First-principles data

scission of surface-bound CH3C(O)2CHC(C)O into surface-bound CH3C(CH)(O)O and CCO on Ru(10-11) by rev-vdW-DF2 (remark: this method missed its lab check) -> Ea from the adsorbed reactant 1.18 eV
CF3COOH on bare NiSi(010), Miller indices referred to the Pnma cell with b as the short axis, molecular adsorbate, areal density 0.89 nm⁻² by rev-vdW-DF2 (remark: the thin slab distorts; the surface is metastable, as it has a lower form; at best metastable, as a reacted form is lower in r2SCAN+rVV10) -> length of the shortest adsorbate-to-surface O-Si bond 1.71 angstrom
monoclinic ZrO2 [P21/c], Si atom occupying a Zr lattice site (Si_Zr), most stable geometry for each charge state by DFT-HSE06 (remark: not checked against measurements) -> minimum principal component of the elastic dipole tensor for q = 0 (positive = expansive) -5.4 eV, median of the three elastic dipole tensor eigenvalues for the defect with charge 0 (positive when the crystal tends to expand) 1.0 eV, highest principal component of the elastic dipole tensor, P_max (charge state 0, positive for expansion of the host) 9.7 eV
amorphous HfO2 on amorphous Al2O3, Al atom (bonded to 3 O at 1.83 to 1.87 Å and 1 Hf at 3.09 Å; 1.5 Å from the defect's centre; 1.1 Å into the amorphous Al2O3 from the interface) at an O vacancy (charge -2; 0.5 Å into the amorphous Al2O3 from the interface) in a stack by r2SCAN ΔSCF on HSE06 geometries (remark: atoms' shifts narrowly missed their lab check; one small model of the interface; the frozen core made Al's shifts 12% off in test molecules) -> Al 2p binding energy shift relative to the average inside the defect-free amorphous Al2O3 -1.64 eV
SiH2Cl on Mo(111) by r2SCAN+rVV10//rev-vdW-DF2 (remark: the same calculation in rev-vdW-DF2 missed its lab check) -> E_f [SiH4(g)/HCl(g)/H2(g) reference] -4.04 eV
CH3CH2CH2C(ads) → CH3CH2CHC(ads) + H(ads) on the Ni(111) surface by harmonic transition-state theory on r2SCAN+rVV10//rev-vdW-DF2 (remark: the same calculation in rev-vdW-DF2 missed its lab check on barriers) -> log10(kf/s⁻¹) at 200 °C 6.9, log10(kf/s⁻¹) at 300 °C 8.0, log10(kf/s⁻¹) at 400 °C 8.7, base-10 logarithm of the per-site reverse rate constant in s⁻¹ at 300 °C and unit coverages 6.8
near-interface H interstitial in the m-HfO2(001)/a-SiO2 stack, z = 3.2 Å into a-SiO2 (z = 0 at interface 2), nearest bonded atoms 1 O at q = +1 and 1 Si at q = -1 by DFT-HSE06 (remark: one site in one model; a metastable level; its depth differs with its charge; this method missed its lab check; includes rebonding) -> vertical level above the valence band of monoclinic HfO2, charge -1 to 0 0.69 eV, reorganization energy in the final charge state, q = -1 → 0 2.70 eV, offset ΔQ of the potential energy minima in the configuration coordinate diagram, 0/-1 9.7 amu^½ Å
N substituting for S in an isolated 2H-WS2 monolayer biaxially stretched by 2% by DFT-HSE06 (remark: a lower bound, as the guest's own compounds aren't counted; not checked against measurements) -> E_form of the neutral defect, W-rich, N reference: N2 gas 0.84 eV, E_form of the neutral defect, S-rich, N reference: N2 gas 2.19 eV
a free-standing (100) film of 4 cation layers cut from rock salt (Fm-3m) AlN, bare by r2SCAN on r2SCAN+rVV10 geometries (remark: not checked against measurements) -> surface energy σ (mean of both faces) 1.5 J m⁻², total energy minus that of bulk wurtzite (B4, P63mc) 721.5 meV per cation, energy of the crystal that it was cut from relative to the bulk wurtzite (P63mc) phase 331.0 meV per cation, magnitude of the vacuum potential step across the slab 0.00 eV
vapor-phase conversion of WOF4 and Si2H6 into WH(O)F3 and SiH3SiH2F by exchange of ligands by transition-state theory with Eckart tunneling on ωB97M-V//ωB97X-D3(BJ) (ωB97X-V for some structures) (remark: not checked against measurements) -> log10 of the per-collision reaction probability at 100 °C in the high-pressure limit -15.7, log10 of the per-collision reaction probability at 200 °C in the high-pressure limit -13.4, log10 of the per-collision reaction probability at 300 °C in the high-pressure limit -11.9, log10 of the per-collision reaction probability at 400 °C in the high-pressure limit -10.8
initially clean, siloxane-capped alpha-quartz SiO2(0001) after adsorption of 4.9 × 10¹⁴ HBr molecules/cm², reaction HBr(g) → HBr(surface, split or whole), 1.44 nm² surface cell by RPBE//r2SCAN+rVV10 (remark: not checked against measurements; a rebuilt layer, which a real surface needn't reach) -> avg. reaction energy, zero to current coverage -0.33 eV, mean energy change of the reaction on going from 3.5 nm⁻² to this coverage -0.07 eV
interstitial H near the interface of Al2O3 on GaN(0001), 1.3 Å into the GaN from interface 1, the Ga face, (0001), of GaN against Al2O3, bonded to 1 N at charge +1, bonded to 1 Ga at charge -1 by HISS (remark: one site in one model; a metastable level in HSE06; the H stays a proton, with its electrons on the stack's own atoms; the same calculation in HSE06 missed its lab check) -> Fermi level position above the GaN VBM where the stable charge state changes between +1 and 0 3.58 eV
RuO4 on hydroxylated hexagonal La2O3(0001) at 10.0 OH nm⁻², molecular adsorbate, areal density 0.83 nm⁻² by r2SCAN+rVV10 (remark: one of several forms of this termination; the surface is metastable, as it has a lower form) -> length of the shortest adsorbate-to-surface O-La bond 2.72 angstrom, smallest H-acceptor separation among surface-donated O-H···O hydrogen bonds 2.13 angstrom, largest change in Ru-O bond length on adsorption 0.070 angstrom
TiN(111) covered by a complete O layer continuing the N sublattice, with H on one third of the O atoms, reaction O-H* + Si(nPr)(OMe)3 → O-Si(nPr)(OMe)2* + MeOH (Si(nPr)(OMe)3 = trimethoxy(propyl)silane), 0.93 nm² supercell, gas pressure 10 Pa by transition-state theory on r2SCAN+rVV10 (remark: this method missed its lab check on sticking probabilities; includes a surface proton's move) -> log10 of the net rate per site in s⁻¹ at 150 °C, for this reaction in the absence of competing ones -1.9, log10 of the net rate per site in s⁻¹ at 250 °C, for this reaction in the absence of competing ones -2.6, log10 of the net rate per site in s⁻¹ at 350 °C, for this reaction in the absence of competing ones -3.1, log10 of the net rate per site in s⁻¹ at 450 °C, for this reaction in the absence of competing ones -3.5
wurtzite GaN co-doped with Mg (8.33% of cation sites) and Sn (8.33% of cation sites), cell and ions relaxed to zero stress, one Ga40Mg4Sn4N48 SQS cell, single ferroelectric domain by r2SCAN+rVV10 (remark: not checked against measurements) -> elastic stiffness constant C11 334 GPa, elastic stiffness constant C12 130 GPa, elastic stiffness constant C13 97 GPa, elastic stiffness constant C33 352 GPa, elastic stiffness constant C44 88 GPa
bare non-crystalline InGaZnO4, surface Zn atom (bonded to 3 O, and to Cl of the adsorbate; 1.7 Å below the adsorbate-free surface's top heavy atom) beside reacted SiH2Cl2 (split into ClH2Si (on O and Zn) and Cl (on Ga)), areal coverage of 0.86 per square nanometer by r2SCAN+rVV10 (remark: one small patch, and a learned potential made the glass; other products may be lower) -> minimum Zn–O bond length 1.90 angstrom, d_max(Zn–O) 1.98 angstrom, surface–adsorbate Zn–Cl bond length 2.48 angstrom